DFT results

Q: What does PBEsol give for monoclinic MnCoSb4 [No. 10]?
A: The smallest first-neighbour distance of manganese is 2.583 Å and the maximum first-shell bond length around manganese is 2.607 Å.

Q: What does PBE give for monoclinic CrMnSi2 [No. 4]?
A: The smallest first-neighbour distance of manganese is 2.284 Å and the maximum first-shell bond length around manganese is 2.822 Å.

Q: What does PBEsol give for monoclinic CrMnPGe [No. 8] (remark: doubtful)?
A: The smallest first-neighbour distance of manganese is 2.256 Å and the maximum first-shell bond length around manganese is 2.489 Å.

Q: What does PBEsol give for monoclinic MnZnS2 [No. 8]?
A: The smallest first-neighbour distance of manganese is 2.300 Å and the maximum first-shell bond length around manganese is 2.367 Å.

Task: estimate the PBE result for monoclinic MnHgSe2 [No. 8].
Answer: smallest first-neighbour distance of manganese 2.521 Å and maximum first-shell bond length around manganese 2.575 Å

Q: What does PBEsol give for monoclinic Mg2MnSe3 [No. 12]?
A: The smallest first-neighbour distance of manganese is 2.677 Å and the maximum first-shell bond length around manganese is 2.701 Å.

Task: estimate the r2SCAN+rVV10 result for monoclinic MnSb2S4 [C2/m].
Answer: smallest first-neighbour distance of manganese 2.495 Å and maximum first-shell bond length around manganese 2.622 Å

Task: estimate the PBEsol result for monoclinic MnCr2S4 (manganese thiochromite) [No. 12].
Answer: smallest first-neighbour distance of manganese 2.417 Å and maximum first-shell bond length around manganese 2.452 Å

Task: estimate the PBE result for monoclinic MgMnS2 [No. 12].
Answer: smallest first-neighbour distance of manganese 2.590 Å and maximum first-shell bond length around manganese 2.601 Å

Q: What does PBE give for monoclinic CaMnTe2 [No. 12]?
A: The smallest first-neighbour distance of manganese is 2.937 Å and the maximum first-shell bond length around manganese is 2.964 Å.

Q: What does PBE give for NaMnF4 [P21/c]?
A: The smallest first-neighbour distance of manganese is 1.846 Å and the maximum first-shell bond length around manganese is 1.890 Å.